Relaxed structures from a DFT study of cyclo[C(CH3)(SiI3)CHCHCHCH] adsorbed on Si-terminated HfSi(210) (axes b < c < a)

They can include metastable forms and reference structures, such as a clean host or a free molecule. Learned potentials proposed many of the starting structures, and made any amorphous part.

A slab (C6H7Hf48I3Si49), relaxed in rev-vdW-DF2 with the first 40 atoms held:
113
Lattice="14.6273 0 0 -0.3528 14.6231 0 0 0 25" pbc="T T F"
Si 0.354 1.42 6
Si 6.852 2.216 6
Si 11.236 5.076 6
Si 3.107 5.872 6
Si 7.491 8.732 6
Si 13.99 9.527 6
Si 3.746 12.387 6
Si 10.244 13.183 6
Hf 12.425 0.544 6.156
Hf 2.293 3.295 6.156
Hf 8.68 4.2 6.156
Hf 13.176 6.951 6.156
Hf 4.935 7.856 6.156
Hf 9.431 10.607 6.156
Hf 1.19 11.512 6.156
Hf 5.686 14.262 6.156
Hf 9.094 0.878 6.669
Hf 13.59 3.629 6.669
Hf 5.349 4.534 6.669
Hf 9.845 7.285 6.669
Hf 1.604 8.19 6.669
Hf 6.1 10.94 6.669
Hf 12.486 11.846 6.669
Hf 2.355 14.596 6.669
Si 4.535 1.957 6.825
Si 11.034 2.753 6.825
Si 0.79 5.613 6.825
Si 7.289 6.409 6.825
Si 11.673 9.269 6.825
Si 3.543 10.065 6.825
Si 7.928 12.925 6.825
Si -0.201 13.721 6.825
Si 4.901 0.217 8.543
Si 9.285 3.077 8.543
Si 1.156 3.873 8.543
Si 5.54 6.732 8.543
Si 12.038 7.528 8.543
Si 1.795 10.388 8.543
Si 8.293 11.184 8.543
Si 12.677 14.044 8.543
Hf 6.718 2.219 8.745
Hf 11.247 4.943 8.729
Hf 7.49 8.595 8.742
Hf 0.345 1.29 8.763
Hf 2.985 5.861 8.757
Hf 13.85 9.511 8.773
Hf 3.734 12.258 8.755
Hf 10.112 13.18 8.756
Hf 11.66 1.623 9.24
Hf 3.4 2.557 9.25
Hf 7.913 5.283 9.188
Hf 14.271 6.211 9.23
Hf 4.16 8.938 9.208
Hf 10.526 9.871 9.243
Hf 0.417 12.592 9.242
Hf 6.788 13.523 9.239
Si 9.059 0.796 9.343
Si 1.567 8.102 9.338
Si 6.004 10.915 9.338
Si 13.506 3.599 9.39
Si 5.319 4.444 9.403
Si 9.757 7.266 9.381
Si 12.447 11.757 9.357
Si 2.264 14.562 9.352
Si 10.061 5.561 11.134
Hf 4.803 0.222 11.18
Si 7.373 1.053 11.25
Hf 1.106 3.852 11.179
Hf 5.543 6.681 11.245
Si 6.321 9.309 11.2
Hf 1.786 10.308 11.175
Hf 8.214 11.225 11.187
Hf 12.684 13.958 11.183
Hf 9.289 2.974 11.252
Hf 11.946 7.511 11.259
Si 13.833 1.936 11.362
Si 3.673 4.731 11.384
Si -0.099 8.382 11.406
Si 10.78 12.034 11.368
Si 2.582 12.898 11.36
Hf 1.49 0.601 11.63
Hf 2.295 7.009 11.601
Hf 13.125 10.631 11.634
Hf 4.871 11.594 11.612
Hf 9.399 14.29 11.601
Hf 12.364 4.288 11.735
Hf 6.047 3.316 11.764
Hf 8.563 7.849 11.786
Si 7.794 5.253 11.885
Si 14.433 6.04 11.959
Si 3.998 9.024 11.994
Si 11.536 1.616 12.053
Si 3.415 2.399 12.077
Si 10.517 9.699 12.067
Si 0.261 12.61 12.06
Si 6.803 13.393 12.065
H 8.662 1.381 13.952
C 8.334 2.413 14.059
I 11.838 5.972 14.082
I 6.322 7.613 14.1
H 6.089 2.138 14.199
C 6.945 2.82 14.17
Si 8.86 6.481 14.159
C 9.149 3.497 14.307
C 6.91 4.178 14.446
H 10.225 3.441 14.459
H 6.015 4.743 14.705
C 8.307 4.656 14.795
I 9.435 7.941 16.232
C 8.379 4.622 16.358
H 8.089 3.622 16.717
H 9.4 4.841 16.699
H 7.706 5.372 16.795

A slab (C6H7Hf48I3Si49), relaxed in rev-vdW-DF2 with the first 40 atoms held:
113
Lattice="14.6273 0 0 -0.3528 14.6231 0 0 0 25" pbc="T T F"
Si 0.354 1.42 6
Si 6.852 2.216 6
Si 11.236 5.076 6
Si 3.107 5.872 6
Si 7.491 8.732 6
Si 13.99 9.527 6
Si 3.746 12.387 6
Si 10.244 13.183 6
Hf 12.425 0.544 6.156
Hf 2.293 3.295 6.156
Hf 8.68 4.2 6.156
Hf 13.176 6.951 6.156
Hf 4.935 7.856 6.156
Hf 9.431 10.607 6.156
Hf 1.19 11.512 6.156
Hf 5.686 14.262 6.156
Hf 9.094 0.878 6.669
Hf 13.59 3.629 6.669
Hf 5.349 4.534 6.669
Hf 9.845 7.285 6.669
Hf 1.604 8.19 6.669
Hf 6.1 10.94 6.669
Hf 12.486 11.846 6.669
Hf 2.355 14.596 6.669
Si 4.535 1.957 6.825
Si 11.034 2.753 6.825
Si 0.79 5.613 6.825
Si 7.289 6.409 6.825
Si 11.673 9.269 6.825
Si 3.543 10.065 6.825
Si 7.928 12.925 6.825
Si -0.201 13.721 6.825
Si 4.901 0.217 8.543
Si 9.285 3.077 8.543
Si 1.156 3.873 8.543
Si 5.54 6.732 8.543
Si 12.038 7.528 8.543
Si 1.795 10.388 8.543
Si 8.293 11.184 8.543
Si 12.677 14.044 8.543
Hf 0.35 1.288 8.744
Hf 7.489 8.603 8.749
Hf 3.753 12.255 8.735
Hf 6.719 2.21 8.755
Hf 11.227 4.945 8.754
Hf 2.973 5.864 8.755
Hf 13.857 9.525 8.757
Hf 10.12 13.169 8.773
Hf 11.644 1.623 9.22
Hf 3.393 2.556 9.244
Hf 7.916 5.277 9.237
Hf 14.28 6.213 9.243
Hf 4.178 8.926 9.206
Hf 10.537 9.876 9.22
Hf 0.424 12.586 9.216
Hf 6.776 13.523 9.241
Si 9.052 0.788 9.348
Si 13.489 3.604 9.334
Si 5.313 4.445 9.348
Si 9.76 7.251 9.347
Si 1.571 8.108 9.35
Si 6.008 10.907 9.379
Si 2.253 14.578 9.361
Si 12.477 11.75 9.462
Hf 4.821 0.251 11.187
Si 13.793 2.001 11.193
Hf 9.281 2.999 11.175
Hf 1.069 3.902 11.181
Hf 5.571 6.627 11.167
Hf 11.945 7.55 11.189
Hf 1.866 10.279 11.226
Hf 8.206 11.209 11.181
Si 2.614 12.939 11.181
Si -0.096 8.393 11.285
Hf 12.69 13.998 11.273
Si 7.382 1.076 11.356
Si 3.645 4.729 11.354
Si 10.085 5.588 11.361
Si 6.361 9.243 11.351
Si 10.785 12.07 11.371
Hf 5.999 3.329 11.623
Hf 12.358 4.272 11.617
Hf 2.241 6.96 11.614
Hf 8.618 7.895 11.618
Hf 9.385 14.308 11.625
Hf 1.438 0.642 11.681
Hf 4.836 11.554 11.697
Si 4.09 8.812 11.928
Si 11.477 1.689 12.011
Si 10.469 9.728 11.968
Hf 13.113 10.611 12.026
Si 0.34 12.569 11.954
Si 3.399 2.411 12.071
Si 7.774 5.287 12.057
Si 14.285 6.076 12.053
Si 6.779 13.375 12.067
I 14.093 0.318 14.043
H 12.825 8.286 14.113
I 3.046 10.943 14.081
C 13.039 9.351 14.195
C 14.315 9.924 14.331
Si 0.812 12.644 14.279
H 0.603 9.34 14.39
H 10.988 10.261 14.426
C 12.064 10.4 14.362
C 12.734 11.601 14.588
H 12.236 12.537 14.833
C 14.172 11.303 14.954
I 2.087 13.986 16.073
C 14.316 11.202 16.499
H 0.708 10.897 16.78
H 13.603 10.453 16.878
H 14.106 12.169 16.978

A slab (C6H7Hf48I3Si49), relaxed in rev-vdW-DF2 with the first 40 atoms held:
113
Lattice="14.6273 0 0 -0.3528 14.6231 0 0 0 25" pbc="T T F"
Si 0.354 1.42 6
Si 6.852 2.216 6
Si 11.236 5.076 6
Si 3.107 5.872 6
Si 7.491 8.732 6
Si 13.99 9.527 6
Si 3.746 12.387 6
Si 10.244 13.183 6
Hf 12.425 0.544 6.156
Hf 2.293 3.295 6.156
Hf 8.68 4.2 6.156
Hf 13.176 6.951 6.156
Hf 4.935 7.856 6.156
Hf 9.431 10.607 6.156
Hf 1.19 11.512 6.156
Hf 5.686 14.262 6.156
Hf 9.094 0.878 6.669
Hf 13.59 3.629 6.669
Hf 5.349 4.534 6.669
Hf 9.845 7.285 6.669
Hf 1.604 8.19 6.669
Hf 6.1 10.94 6.669
Hf 12.486 11.846 6.669
Hf 2.355 14.596 6.669
Si 4.535 1.957 6.825
Si 11.034 2.753 6.825
Si 0.79 5.613 6.825
Si 7.289 6.409 6.825
Si 11.673 9.269 6.825
Si 3.543 10.065 6.825
Si 7.928 12.925 6.825
Si -0.201 13.721 6.825
Si 4.901 0.217 8.543
Si 9.285 3.077 8.543
Si 1.156 3.873 8.543
Si 5.54 6.732 8.543
Si 12.038 7.528 8.543
Si 1.795 10.388 8.543
Si 8.293 11.184 8.543
Si 12.677 14.044 8.543
Hf 7.502 8.597 8.733
Hf 13.855 9.522 8.745
Hf 3.746 12.252 8.75
Hf 0.355 1.288 8.757
Hf 6.729 2.199 8.768
Hf 11.229 4.947 8.766
Hf 2.974 5.863 8.764
Hf 10.111 13.175 8.762
Hf 11.662 1.621 9.245
Hf 3.391 2.557 9.245
Hf 7.917 5.282 9.246
Hf 14.273 6.207 9.239
Hf 4.148 8.934 9.215
Hf 0.431 12.59 9.231
Hf 6.785 13.527 9.235
Hf 10.535 9.86 9.263
Si 6.011 10.902 9.332
Si 2.279 14.561 9.347
Si 9.073 0.786 9.407
Si 13.505 3.592 9.352
Si 5.316 4.442 9.35
Si 9.76 7.261 9.395
Si 1.561 8.102 9.354
Si 12.454 11.762 9.366
Si 6.265 9.197 11.141
Hf 4.832 0.229 11.178
Hf 9.301 3.001 11.198
Hf 1.073 3.887 11.185
Hf 5.543 6.625 11.181
Hf 11.963 7.544 11.196
Hf 1.825 10.309 11.177
Hf 8.181 11.158 11.22
Hf 12.706 13.971 11.176
Si -0.091 8.387 11.326
Si 10.794 12.025 11.274
Si 2.622 12.9 11.343
Si 7.412 1.072 11.381
Si 13.837 1.933 11.373
Si 3.643 4.731 11.374
Si 10.087 5.603 11.382
Hf 1.508 0.611 11.619
Hf 6.015 3.334 11.624
Hf 12.376 4.264 11.626
Hf 2.264 6.984 11.624
Hf 4.89 11.546 11.626
Hf 8.601 7.956 11.721
Hf 13.21 10.663 11.683
Hf 9.428 14.243 11.787
Si 4.027 8.945 12.048
Si 0.328 12.655 12.017
Si 6.78 13.373 12.028
Si 11.521 1.659 12.051
Si 3.428 2.408 12.06
Si 7.772 5.299 12.068
Si 14.297 6.072 12.053
Si 10.643 9.736 12.165
I 7.704 9.781 13.962
Si 10.48 10.696 14.618
I 13.245 10.782 14.572
I 9.965 13.317 14.616
H 9.857 8.095 15.971
H 11.601 8.431 16.16
C 10.601 8.651 16.564
C 10.307 10.16 16.562
H 8.034 10.096 16.781
C 8.968 10.576 17.062
C 11.239 11.036 17.329
H 12.323 10.976 17.273
H 10.561 8.275 17.598
C 9.109 11.603 17.946
C 10.521 11.89 18.11
H 8.299 12.124 18.454
H 10.933 12.662 18.758

A slab (C6H7Hf48I3Si49), relaxed in rev-vdW-DF2 with the first 40 atoms held:
113
Lattice="14.6273 0 0 -0.3528 14.6231 0 0 0 25" pbc="T T F"
Si 0.354 1.42 6
Si 6.852 2.216 6
Si 11.236 5.076 6
Si 3.107 5.872 6
Si 7.491 8.732 6
Si 13.99 9.527 6
Si 3.746 12.387 6
Si 10.244 13.183 6
Hf 12.425 0.544 6.156
Hf 2.293 3.295 6.156
Hf 8.68 4.2 6.156
Hf 13.176 6.951 6.156
Hf 4.935 7.856 6.156
Hf 9.431 10.607 6.156
Hf 1.19 11.512 6.156
Hf 5.686 14.262 6.156
Hf 9.094 0.878 6.669
Hf 13.59 3.629 6.669
Hf 5.349 4.534 6.669
Hf 9.845 7.285 6.669
Hf 1.604 8.19 6.669
Hf 6.1 10.94 6.669
Hf 12.486 11.846 6.669
Hf 2.355 14.596 6.669
Si 4.535 1.957 6.825
Si 11.034 2.753 6.825
Si 0.79 5.613 6.825
Si 7.289 6.409 6.825
Si 11.673 9.269 6.825
Si 3.543 10.065 6.825
Si 7.928 12.925 6.825
Si -0.201 13.721 6.825
Si 4.901 0.217 8.543
Si 9.285 3.077 8.543
Si 1.156 3.873 8.543
Si 5.54 6.732 8.543
Si 12.038 7.528 8.543
Si 1.795 10.388 8.543
Si 8.293 11.184 8.543
Si 12.677 14.044 8.543
Hf 11.236 4.943 8.746
Hf 13.86 9.526 8.749
Hf 0.348 1.293 8.763
Hf 6.717 2.212 8.763
Hf 2.972 5.868 8.75
Hf 7.491 8.596 8.756
Hf 3.745 12.257 8.758
Hf 10.12 13.168 8.764
Hf 11.663 1.625 9.235
Hf 3.39 2.56 9.242
Hf 7.91 5.279 9.239
Hf 14.275 6.21 9.235
Hf 4.172 8.933 9.235
Hf 10.529 9.866 9.236
Hf 0.428 12.588 9.241
Hf 6.782 13.526 9.245
Si 9.76 7.242 9.347
Si 6.02 10.906 9.349
Si 9.061 0.791 9.351
Si 13.503 3.604 9.4
Si 5.31 4.455 9.357
Si 1.572 8.107 9.373
Si 12.463 11.753 9.401
Si 2.271 14.564 9.351
Hf 4.817 0.243 11.184
Hf 9.301 2.985 11.184
Hf 1.064 3.917 11.197
Hf 5.564 6.659 11.184
Hf 11.95 7.548 11.17
Hf 1.824 10.325 11.177
Hf 8.218 11.199 11.179
Hf 12.693 13.965 11.188
Si 3.64 4.747 11.342
Si 10.081 5.583 11.307
Si -0.092 8.385 11.259
Si 7.391 1.086 11.378
Si 13.837 1.938 11.364
Si 6.356 9.25 11.354
Si 10.8 12.04 11.377
Si 2.604 12.909 11.373
Hf 1.496 0.616 11.624
Hf 6.006 3.338 11.629
Hf 8.627 7.904 11.617
Hf 4.894 11.58 11.621
Hf 9.401 14.292 11.62
Hf 2.279 7.005 11.722
Hf 12.346 4.252 11.784
Hf 13.169 10.602 11.786
Si 11.52 1.6 12.028
Si 4.057 8.99 12.023
Si 10.518 9.72 12.029
Si 0.295 12.633 12.043
Si 3.408 2.432 12.053
Si 7.775 5.295 12.051
Si 14.275 6.132 12.149
Si 6.81 13.384 12.058
I 12.027 4.443 14.572
I 2.288 7.175 14.626
I 13.603 9.697 14.564
Si 14.257 6.944 14.815
H 11.847 6.536 16.598
H 14.048 4.596 16.807
C 14.004 6.878 16.845
H 12.287 8.218 16.983
C -0.072 5.519 17.079
C 12.538 7.165 17.175
C 0.387 7.777 17.429
H 0.289 8.861 17.456
C 1.148 5.636 17.69
C 1.429 7.032 17.917
H 1.809 4.812 17.956
H 12.371 6.962 18.244
H 2.334 7.423 18.38
